Computed values

compound & space group & functional & ΔE$_{f}$ [eV per atom] \\
\hline
PdNi$_{6}$Sc$_{12}$ & Im$\bar{3}$, #204 & DFT (r2SCAN) & -0.37 \\
AgLaSi & P$\bar{6}$m2, #187 & DFT (r2SCAN) & -0.58 \\
Rh$_{2}$CoScB & P4/mmm, #123 & DFT (r2SCAN) & -0.65 \\
In$_{3}$Cu$_{2}$RhLa$_{3}$ & P$\bar{6}$2m, #189 & DFT (r2SCAN) & -0.55 \\
dimanganese trisulfide (Mn$_{2}$S$_{3}$) & C2/m, #12 & DFT (r2SCAN) & -0.90 \\
YOS & Cmce, #64 & DFT (r2SCAN) & -2.89 \\
Al$_{8}$Mn$_{4}$Tm & I4/mmm, #139 & DFT (r2SCAN) & -0.37 \\
PtIr$_{2}$W & Ama2, #40 & DFT (r2SCAN) & -0.27 \\
Ba2Pd6GaBi & C2/m & DFT (r2SCAN) & -0.59 \\
Mo$_{8}$Hf$_{3}$Sc & R3m, #160 & DFT (r2SCAN) & -0.12 \\
HfRhSr$_{2}$O$_{6}$ & C2/m, #12 & DFT (r2SCAN) & -2.75 \\
Ra$_{2}$CuP$_{2}$O$_{8}$ & C2/m, #12 & DFT (r2SCAN) & -2.63 \\
CsTlCeF6 & P312 & DFT (r2SCAN) & -3.31 \\
TiNiZnO$_{4}$ & P4$_{1}$22, #91 & r2SCAN+U & -2.29 \\
Ba2Zn2In & Cmmm & DFT (r2SCAN) & -0.31 \\
calcium thiosilicate (Ca$_{2}$SiS$_{4}$) & Ama2, #40 & DFT (r2SCAN) & -1.73 \\